Calculated properties

Q: What does r²SCAN give for a Zn atom (bonded to 4 O; to 5 O without the defect; 2.53 Å from the defect) at an O vacancy (charge 0; the missing O was bonded to 1 In, 1 Ga and 2 Zn; nearest metals Ga at 1.6 Å, In at 1.7 Å, Zn at 2.4 Å, Zn at 2.5 Å and Zn at 3.5 Å) in amorphous In-Ga-Zn oxide (In:Ga:Zn = 4:1:1) (remark: not checked against measurements; a learned potential made the glass; with the core hole its sign may differ)?
A: The initial-state Zn 1s core-level binding energy shift relative to the Zn average in the defect-free film is 0.52 eV and the initial-state Zn 1s core-level shift (CLS) from the same atom's binding energy in the pristine structure is 0.22 eV.

Task: estimate the r²SCAN+rVV10 result for the reaction OH(surface) + HCl(g) → Cl(surface) + H2O(g) on Si0.5Ge0.5(100), with OH on each dimer's Si and H on its Ge, on alternate sides of the row, after replacing 1.6 OH per nm² by Cl (periodic surface cell, 1.23 nm² in area) (remark: this method missed its lab check on metals; one random arrangement of the alloy).
Answer: average reaction energy from zero to this coverage -0.23 eV and average reaction energy from 0.8 per nm² to this coverage -0.23 eV

Q: What does r²SCAN+rVV10 give for a Cl atom (bonded to 3 F) of intact adsorbed ClF3 on amorphous Al$_{2}$O$_{3}$ bearing 7.2 OH groups per square nanometer (surface coverage 0.90 nm⁻²) (remark: one small patch, and a learned potential made the glass; the surface is metastable, as it has a lower form; at best metastable, as a reacted form is lower)?
A: The shortest Cl-F bond distance is 1.71 angstrom, the length of the longest chlorine–fluorine bond is 1.91 angstrom and the vertical distance above the highest heavy atom of the adsorbate-free surface is 0.0 angstrom.

Task: estimate the HSE06 on r²SCAN geometries result for an excess Cu atom in non-crystalline GeO$_{2}$ (average of the lowest-energy sites of the cells) (remark: not checked against measurements; a learned potential made the glass).
Answer: transition level ε(+1/+2) measured from the VBM 1.98 eV, transition level ε(0/+1) measured from the VBM 4.24 eV and acceptor ionization energy (-1/0) 4.33 eV

Q: What does rev-vdW-DF2 give for Rh(CH2CHCH) adsorbed on Al/Rh-terminated RhAl(110) (remark: this method missed its lab check)?
A: The formation energy E$_{f}$ with respect to solid rhodium and gaseous CH$_{4}$ and H$_{2}$ is 3.55 eV.

Task: estimate the r²SCAN+rVV10 result for Y/F co-substituted tetragonal ZrO$_{2}$ of space group P42/nmc, with Y on 3.12% of cation sites and F on 1.56% of anion sites (zero external stress, random alloy modelled by one Zr$_{31}$YO$_{63}$F SQS) (remark: not checked against measurements).
Answer: shortest axis of the pseudocubic unit cell 5.092 angstrom, b$_{pc}$ (a$_{pc}$ ≤ b$_{pc}$ ≤ c$_{pc}$) 5.092 angstrom and long-axis lattice parameter of the pseudocubic cell 5.208 angstrom

Task: estimate the PBE0-D3(BJ)//ωB97X-D3(BJ) result for gaseous MoCp2Cl (name: chlorobis(cyclopentadienyl)molybdenum) (remark: not checked against measurements).
Answer: vertical ionisation energy (VIE) 6.30 eV, EA_vert 0.64 eV, EA_ad 1.03 eV and vertical detachment energy of the anion 1.29 eV

Task: estimate the r²SCAN+rVV10 result for a surface Cu atom (bonded to 9 Cu, and to I and Sn of the adsorbate; level with the adsorbate-free surface's top heavy atom; one of 2 alike) beside reacted SnI4 (split into I2Sn (on Cu) and 2 × I (on Cu)) on bare Cu(111) (coverage 1.14 per nm²) (remark: other products may be lower).
Answer: shortest Cu-Cu bond distance 2.49 angstrom, maximum Cu–Cu bond length 2.54 angstrom, distance from surface Cu to the bonded I atom of the adsorbate 2.77 angstrom and distance from surface Cu to the bonded Sn atom of the adsorbate 2.88 angstrom

Task: estimate the RPBE//r²SCAN+rVV10 result for the reaction Al(hfac)2* + F* + Hhfac(g) → Al(hfac)3* + HF(g) at a top Al atom (originally bonded to 4 F and 2 O) on amorphous AlOF (in a rebuilt form of the surface, 1.39 nm² cell) (remark: not checked against measurements; a state may be metastable; crowded by its periodic images; one site of one small amorphous model).
Answer: energy of reaction for ligand uptake 1.65 eV

Q: What does r²SCAN on r²SCAN+rVV10 geometries give for a substrate-free HfO$_{2}$ film 6 cation layers thick, cut parallel to the (100) plane of the antipolar Pbca crystal (indexed to lattice parameters 10.0, 5.2 and 5.0 Å, clean slab with relaxed in-plane lattice vectors, areas of the bulk-truncated slab) (remark: not checked against measurements)?
A: The surface energy per unit area (mean of both faces) is 2.1 J/m², the energy measured from that of the bulk P21/c monoclinic structure is 616.3 meV per cation, the bulk energy of the parent phase with respect to monoclinic P21/c bulk is 44.1 meV per cation and the absolute vacuum-level difference between the two surfaces is 0.00 eV.

Q: What does rev-vdW-DF2 give for solid Al(iPr-amd)3 (molecular crystal, space group R3, 1 formula unit per primitive cell, hypothetical packing copied from the In analogue, an ordered model of a disordered crystal) (remark: this method missed its lab check on differences between like compounds; melting and decomposition are ignored; this method overstates metal-organics' vapor pressures, on average over tenfold; this functional's sublimation energies depend on the pseudopotentials)?
A: The common logarithm of the equilibrium vapor pressure in Pa at 25 °C is -6.5, the common logarithm of the equilibrium vapor pressure in Pa at 125 °C is -0.2, the common logarithm of the equilibrium vapor pressure in Pa at 175 °C is 1.9, the common logarithm of the equilibrium vapor pressure in Pa at 225 °C is 3.5 and the temperature giving 1 Torr saturation vapor pressure over the solid is 455 K.

Q: What does PBEsol (partly with r²SCAN force constants) + T-matrix and Boltzmann transport give for Ta at the Al position in wurtzite AlN (defect conc. 1E20/cm³, zero charge, 2 unpaired e⁻, directional avg.) (remark: the same calculation in r2SCAN missed its lab check; leaves out scattering by the defect's spin or reorientation)?
A: The decrease in the lattice contribution to the thermal conductivity at room temperature is 70 % and the added lattice thermal resistivity Δ(1/κ$_{L}$) at room temperature is 7.4 m K/kW.